| Crystal | Symmetry | Case | Functional | Remark | Result |
|---|---|---|---|---|---|
| hexagonal RuSeTeTi6 | No. 174 | - | HSE | - | density of states within about 0.4 eV of the Fermi level 0.650 states/eV per atom |
| monoclinic Bi3La4Te | No. 13 | -0.5% biaxial strain in the (100) plane | r²SCAN | - | density of states within about 0.4 eV of the Fermi level 0.350 states/eV per atom; energy relative to the unstrained cell 0.447 meV/atom; mean in-plane stress, positive in tension -0.395 GPa |
| hexagonal Ba5Ga6 | No. 187 | on the lattice of Ba5Al6 | LDA+SOC | - | density of states within about 0.4 eV of the Fermi level 0.644 states/eV per atom |
| CaMgTi4O8 | Amm2 | - | GGA-PBEsol | - | density of states within about 0.4 eV of the Fermi level 0.415 states/eV per atom |
| monoclinic Co3CuS4Se4 | No. 12 | - | r²SCAN | - | density of states within about 0.4 eV of the Fermi level 0.479 states/eV per atom |
| orthorhombic Ag2S2SnTe2Zn | No. 40 | - | LDA | - | density of states within about 0.4 eV of the Fermi level 0.361 states/eV per atom |
| monoclinic CoFe3N4 | No. 7 | - | GGA-PBEsol | - | density of states within about 0.4 eV of the Fermi level 0.595 states/eV per atom |
| Ti5NbRu6 | Immm | - | HSE | - | density of states within about 0.4 eV of the Fermi level 0.233 states/eV per atom |
| Ni8As2P | C2/m | +1.6% biaxial strain in the (001) plane, other dimensions held | HISS | - | density of states within about 0.4 eV of the Fermi level 0.299 states/eV per atom |
| Co2C | Pbcn | - | HSEsol | - | density of states within about 0.4 eV of the Fermi level 0.555 states/eV per atom |
| TiSn2 | Fddd | on the lattice of MoSn2 | GGA-PBEsol | - | density of states within about 0.4 eV of the Fermi level 0.740 states/eV per atom; shear modulus (Hill average) 44.19 GPa; Young's modulus (Hill average) 116.7 GPa; Poisson's ratio (Hill average) 0.320; longitudinal speed of sound in a polycrystal 4.644 km/s; transverse speed of sound in a polycrystal 2.389 km/s |
| orthorhombic GaPtV | No. 63 | - | r²SCAN | - | density of states within about 0.4 eV of the Fermi level 0.603 states/eV per atom; largest spin moment on one atom 1.774 μB |
| tetragonal Bi3Ca7O2 | No. 139 | +2.4% biaxial strain in the (001) plane, other dimensions held | r²SCAN+D3(BJ) | - | density of states within about 0.4 eV of the Fermi level 0.424 states/eV per atom; energy relative to the unstrained cell 10.84 meV/atom; mean in-plane stress, positive in tension 2.712 GPa |
| monoclinic Ge7Si2Sn3 | No. 8 | - | TPSS | - | density of states within about 0.4 eV of the Fermi level 0.118 states/eV per atom |
| CaLa3Pt2Si2 | P-1 | - | vdW-DF3-opt1 | - | density of states within about 0.4 eV of the Fermi level 0.775 states/eV per atom |
| orthorhombic CrRh5V2 | No. 44 | - | r²SCAN+rVV10 | doubtful | density of states within about 0.4 eV of the Fermi level 0.841 states/eV per atom; spin polarisation near the Fermi level 9.19 %; largest spin moment on one atom 2.644 μB; energy relative to the Amm2 order with 100% unlike pairs 34.10 meV/atom |
| orthorhombic CoNa2Se2 | No. 72 | spins 120° spiral | LDA | - | density of states within about 0.4 eV of the Fermi level 0.781 states/eV per atom; largest spin moment on one atom 0.854 μB |
| Ta7Co6 | R-3m | +0.5% biaxial strain in the (0001) plane | r²SCAN | - | density of states within about 0.4 eV of the Fermi level 0.970 states/eV per atom; energy relative to the unstrained cell 0.903 meV/atom; mean in-plane stress, positive in tension 2.187 GPa |
| Ni10HgAu | C2/m | +4.5% shear strain between [010] and [100] | r²SCAN | - | density of states within about 0.4 eV of the Fermi level 1.043 states/eV per atom; spin polarisation near the Fermi level -68.72 %; largest spin moment on one atom 0.759 μB |
| orthorhombic CoGe2NiTi2 | No. 26 | - | GGA-PBEsol | - | density of states within about 0.4 eV of the Fermi level 0.736 states/eV per atom; shear modulus (Hill average) 87.92 GPa; Young's modulus (Hill average) 226.6 GPa; Poisson's ratio (Hill average) 0.289; longitudinal speed of sound in a polycrystal 6.326 km/s; transverse speed of sound in a polycrystal 3.448 km/s |
| cubic Hf4NiPb4Pd7 | No. 215 | - | r²SCAN+rVV10 | - | density of states within about 0.4 eV of the Fermi level 0.402 states/eV per atom |
| triclinic C6H14AuN4O12 | No. 2 | - | rVV10 | - | density of states within about 0.4 eV of the Fermi level 0.076 states/eV per atom |
| rhombohedral Ag5Al9Pd | No. 146 | +3.6% biaxial strain in the (10-10) plane, other dimensions held | GGA-PBEsol | - | density of states within about 0.4 eV of the Fermi level 0.330 states/eV per atom; energy relative to the unstrained cell 28.87 meV/atom; mean in-plane stress, positive in tension 6.706 GPa |
| trigonal Cr2FeO8Sr | No. 164 | -1% uniaxial strain along [11-20] | PBEsol+SOC | - | density of states within about 0.4 eV of the Fermi level 0.264 states/eV per atom; largest spin moment on one atom 3.527 μB; largest orbital moment on one atom, in size 0.067 μB |
| tetragonal Au3Ba2O6Y | No. 123 | on the lattice of YBa2Cu3O6 | HSE | doubtful | density of states within about 0.4 eV of the Fermi level 0.118 states/eV per atom |
| orthorhombic Sn | No. 63 | +1.5% biaxial strain in the (001) plane | LDA | - | density of states within about 0.4 eV of the Fermi level 0.130 states/eV per atom |
| trigonal Mo3S6Te2Ti | No. 156 | -1.6% biaxial strain in the (0001) plane | r²SCAN+D3(BJ) | - | density of states within about 0.4 eV of the Fermi level 0.222 states/eV per atom; energy relative to the unstrained cell 7.774 meV/atom; mean in-plane stress, positive in tension -3.919 GPa |
| monoclinic CdCu2Pt4Sc8Zn | No. 10 | -1.6% biaxial strain in the (001) plane | GGA-PBEsol | - | density of states within about 0.4 eV of the Fermi level 0.658 states/eV per atom; energy relative to the unstrained cell 5.295 meV/atom; mean in-plane stress, positive in tension -3.121 GPa |
| trigonal Fe8Nb3Zn | No. 156 | - | r²SCAN | not the ground state | density of states within about 0.4 eV of the Fermi level 0.796 states/eV per atom; spin polarisation near the Fermi level 4.80 %; largest spin moment on one atom 2.277 μB |
| Ni2AuCuIn8 | P422 | +1.5% shear strain between [001] and [110] | r²SCAN | - | density of states within about 0.4 eV of the Fermi level 0.406 states/eV per atom; energy relative to the unstrained cell 0.158 meV/atom; shear stress 0.171 GPa |
| orthorhombic CuMn3Ni7Pt | No. 47 | - | r²SCAN | - | density of states within about 0.4 eV of the Fermi level 0.594 states/eV per atom; spin polarisation near the Fermi level -29.71 %; largest spin moment on one atom 3.697 μB |
| trigonal BaLuO8P2 | No. 164 | at 4 GPa | TM | - | density of states within about 0.4 eV of the Fermi level 0.754 states/eV per atom |